Simulation summary

At the r2SCAN+rVV10 on rescaled rev-vdW-DF2 geometries level, substitutional W at a site 2.5 Å below the Cu(110) surface (remark: the same calculation in rev-vdW-DF2 missed its lab check on pure metals) shows a formation energy of substitutional W on the Cu site (referenced to the elemental solids) of 2.22 eV and a segregation energy ΔE_seg referenced to a like site 3.7 Å beneath the surface (negative values favour this site) of -0.04 eV. According to RPBE on rescaled rev-vdW-DF2 geometries, substitutional W at a site 4.0 Å below the Rh(110) surface (remark: the same calculation in rev-vdW-DF2 missed its lab check on pure metals) has a formation energy of substitutional W on the Rh site (referenced to the elemental solids) of -1.17 eV and a segregation energy ΔE_seg referenced to a like site 5.2 Å beneath the surface (negative values favour this site) of -0.10 eV.